Computed values

## Sn2CuAuNi4 [R-3m, no. 166], neutral Au on the Ni site (Au_Ni) (next to 1 Au, 3 Cu, 6 Ni and 4 Sn), 32-atom cell, from the pure elements
r²SCAN+rVV10 results
defect formation enthalpy ΔHf: 0.8 eV

## wolframite-type scandium orthotantalate
HSEsol results
calculated minimum direct band gap: 5.688 eV

## trirutile magnesium ditantalate, (0 0 1) surface plane, 18.4 Å film
HSE06@PBE results
valence band maximum below the vacuum level: 8.8 eV

## ReMoS4 [Pm, no. 6]
PBE+D3(BJ) results
mean layer spacing: 5.999 Å

## ordered Ge0.25Si0.75 [P3m1, no. 156]
HSE06 results
calculated minimum direct band gap: 1.361 eV

## InGaAlSb3 [Imm2], (100) surface, 4.4 Å film
HSE06 results
calculated minimum direct band gap: 1.516 eV

## W3Mo2C2P3 [P3m1]
r2SCAN results
density of states N(E) averaged over approximately EF ± 0.4 eV: 0.360 states/eV per atom

## diantimony triselenide (Sb2Se3), I on the Se site (I_Se) (site 1 of 3) in a sheet, 5.56% I
HSE06 results
remark: doubtful
calculated largest spacing between adjacent energy levels near the Fermi level: 0.917 eV

## LiSbO2 [P4mm, no. 99], ultrathin sheet, 2 layers
rev-vdW-DF2 results
valence band maximum below the vacuum level: 4.9 eV

## ordered LiBr0.5Cl0.5 [P4/mmm, no. 123]
PBEsol results
maximum phonon frequency at Γ (simulation cell): 282.5 cm-1
formation energy referenced to the Fm-3m phases of LiBr and LiCl: 15.36 meV per atom

## molybdenum (Mo), (1 1 0) surface plane, 8.8 Å film
revPBE results
density of states N(E) averaged over approximately EF ± 0.2 eV: 0.941 states/eV per atom

## Zn2HgS3 [P63mc, no. 186], Al on the Hg site (Al_Hg), 1 in 6
PET-OMat-S (machine-learned potential) results
energy of substitution: -2.0 eV

## Al2GaAs3 [Immm, no. 71]
LDA results
atomic volume: 18 Å³ per atom

## ordered GeS0.2Te0.8 [Cm, no. 8]
MACE-MPA-0 (machine-learned potential) results
polycrystalline shear modulus in the Voigt-Reuss-Hill approximation: 13.10 GPa
VRH Young's modulus: 34.25 GPa
νH: 0.308
vL (polycrystal): 2.917 km s⁻¹
polycrystalline shear wave velocity: 1.538 km s⁻¹
Debye temperature (elastic): 170.3 K

## NiTi2 [Fm-3m], neutral Ti-on-Ni antisite, 24-atom cell, Ni-rich
RPBE results
remark: doubtful: it includes the strain energy of another functional's geometry
defect formation enthalpy ΔHf: 2.7 eV

## Sn2S3Se [Pmc21], sheet, 2 layers
HSE06@PBE results
remark: doubtful
valence band maximum below the vacuum level: 6.6 eV

## SnSSe [P3m1, no. 156], ultrathin sheet, 1 layer
HSEsol results
remark: doubtful
EA: 5.3 eV

## MnNb2 [P-3m1, no. 164]
PBEsol results
density of states N(E) averaged over approximately EF ± 0.2 eV: 0.774 states/eV per atom
⟨vF⟩: 4.700 10⁵ m/s

## Al6CuRh [P4/mmm, no. 123]
r2SCAN results
remark: doubtful
density of states N(E) averaged over approximately EF ± 0.4 eV: 0.380 states/eV per atom

## Tl3ClBr2 [P-6m2, no. 187], neutral interstitial H (H_i), under -2.4% of biaxial strain in the (0001) plane (on the ordered crystal's own axes), 24-atom cell, from the pure elements
PBEsol results
remark: doubtful: it includes the strain energy of another functional's geometry
defect formation enthalpy ΔHf: 1.7 eV

## CoLaSi, (100)-cut slab, about 8 Å thick (on the ordered crystal's own axes)
LDA results
density of states N(E) averaged over approximately EF ± 0.2 eV: 0.603 states/eV per atom

## ordered Mg0.5Zn0.5O [P3m1, no. 156], N on the O site (N_O) (next to 1 Mg and 3 Zn), under +2.4% of biaxial strain in the (0001) plane, 16.7% N
PBE results
total magnetic moment per cell: 1 μB
largest atomic spin magnetic moment: 0.427 μB

## Fe2As [P4/nmm], Zn substituting for Fe (12-fold site), 1 in 16
r2SCAN results
remark: doubtful: it includes the strain energy of another functional's geometry
energy of substitution: 1.0 eV

## ordered W0.5Mo0.5Si2 [Cmmm, no. 65], neutral missing Si atom (V_Si) (next to 3 Mo, 5 Si and 2 W), 36-atom cell
PBE results
avg. 1NN radial relaxation around the defect (+ outward, − inward): -0.025 Å
largest host-atom relaxation distance: 0.156 Å

## PtCuGaAs [P3m1], (11-20) surface, 7.6 Å film
PBEsol results
density of states N(E) averaged over approximately EF ± 0.2 eV: 0.421 states/eV per atom

## AlGaNAs [P3m1, no. 156], (11-20) surface plane, 7.1 Å film
r2SCAN results
EA: 4.3 eV

## ordered Ge0.375Si0.625 [R3m, no. 160], C on the Ge site (C_Ge) (site 3 of 3), 1 in 12
PET-MAD-S 1.6 (machine-learned potential) results
energy of substitution: 1.7 eV

## L12 PdNi3
LDA results
remark: doubtful: it includes the strain energy of another functional's geometry
ΔH_mix from the Fm-3m end members Ni and Pd: 40.12 meV per atom

## lanthanum yttriate (LaYO3) [P1, no. 1], neutral missing O atom (V_O) (site 1 of 9), 30-atom cell, from the pure elements
PBEsol results
remark: doubtful: it includes the strain energy of another functional's geometry
defect formation enthalpy ΔHf: 6.4 eV

## ZnSn5O6 [Pm, no. 6]
LDA results
remark: doubtful: it includes the strain energy of another functional's geometry
formation energy from the elements: -1.5 eV atom⁻¹

## 1T-titanium(IV) selenide [P-3m1, no. 164], ultrathin sheet, 4 layers
LDA results
remark: doubtful
vacuum work function: 5.6 eV

## MoSTe, P on the S site (P_S) in a sheet, 14.3% P
revPBE results
remark: doubtful: the moment doesn't fit the electron count, so bands are partly filled on this k-mesh
total magnetic moment per cell: 0.857 μB
largest atomic spin magnetic moment: 0.293 μB